Calculated properties

1. tetragonal VY₂AsO₈ (I-4m2): DFT-r2SCAN calculated energy band gap 3.8 eV